Calculated properties

| Crystal | Symmetry | System | Method | Remark | Result |
|---|---|---|---|---|---|
| amorphous SiO2 with 4.1 OH per nm² | - | band of the umbrella of CH3 bonded to O (3 modes per cell) at the reacting site after the step O-H* + Si(nPr)(OMe)3 → O-Si(OMe)3* + C3H8, 1.5 nm² cell | DFT-PBEsol | such values missed their lab check in r2SCAN+rVV10; one small patch, and a learned potential made the glass; the product may have lower forms | intensity-weighted harmonic frequency ΣI_iω_i/ΣI_i 1410 cm⁻¹ |
| dissociation step *Hf(NH$_3$)Br$_3$ → *HfBr$_3$ + *NH$_3$ on the (100) facet of HfN terminated by both Hf and N | - | - | harmonic transition-state theory on r²SCAN+rVV10//rev-vdW-DF2 | the same calculation in rev-vdW-DF2 missed its lab check on barriers | log10(k$_1$/s⁻¹), forward step, T = 200 °C 5.6; log10(k$_1$/s⁻¹), forward step, T = 300 °C 6.9; log10(k$_1$/s⁻¹), forward step, T = 400 °C 7.8 |
| (110) surface of GaAs with one OH group bound to each outermost gallium atom and one hydrogen atom to each outermost arsenic atom | - | Si atom (in SiH3; bonded to 3 H, and to O of the surface) of the adsorbed product of the step O-H* + SiH3(NiPr2) → O-SiH3* + HNiPr2, coverage = 0.74/nm2 | r²SCAN ΔSCF on r²SCAN+rVV10 geometries | its lab check passed, but had no case like this; the surface is metastable, as it has a lower form; the product may have lower forms | Si 2p3/2 binding energy (referenced to the vacuum level of the adsorbate-free surface, calibrated to one measured line) 105.81 eV |
| monoclinic hafnia | P2$_1$/c, No. 14 | nearest-neighbor Ti$_{\mathrm{Hf}}$–Si$_{\mathrm{Hf}}$ pair, charge +1, spin 1/2, about C1 symmetry, nucleus: Hf with 7 O at 2.01 to 2.35 Å, 2.35 Å from the atom with the most spin | PBEsol on HSE06 geometries | a lower, rearranged state exists | atomic spin population (Voronoi partitioning) -0.009 electrons |